{"formula": "Th2S2SeH2", "sg": "R-3m", "xc": "LDA", "calculated bandgap [eV]": 2.45}
{"formula": "Sc2BiSbS4", "sg": "C2", "xc": "HSEsol", "calculated bandgap [eV]": 0.00}
{"formula": "TiNb3 (110) surface", "sg": "Fm-3m", "case": "film thickness 9.2 Å", "xc": "HSE06", "calculated bandgap [eV]": 0.00}
{"formula": "Cr2PdTe6", "sg": "P-31m", "case": "sheet, 1 layer", "xc": "PBEsol+SOC", "calculated bandgap [eV]": 0.00}
{"formula": "Bi2O2ClBr", "sg": "P4mm", "xc": "r2SCAN+rVV10", "calculated bandgap [eV]": 2.72}
{"formula": "CaPdIn4", "sg": "Cmcm", "xc": "optPBE-vdW", "calculated bandgap [eV]": 0.00}
{"formula": "HfPd4Zn5 (110) surface", "sg": "P4/mmm", "case": "film thickness 8.7 Å", "xc": "HSE06", "calculated bandgap [eV]": 0.00}
{"formula": "ScZrPtPd", "case": "(110) film, about 9 Å thick, with Ni for the outermost Pd", "xc": "LDA", "calculated bandgap [eV]": 0.00}
{"formula": "FeTi2Si2", "sg": "C2/m", "xc": "r2SCAN", "calculated bandgap [eV]": 0.00}
{"formula": "CsAlSe2 (001) surface", "sg": "C2/c", "case": "film thickness 22.2 Å", "xc": "LDA", "calculated bandgap [eV]": 2.37}
{"formula": "Sc3RuRh2Ga3 (10-10) surface", "sg": "P-62m", "case": "film thickness 6.3 Å", "xc": "HSE06", "calculated bandgap [eV]": 0.00}
{"formula": "B2 RhGa (110) surface", "case": "film thickness 6.4 Å", "xc": "PBEsol", "calculated bandgap [eV]": 0.00}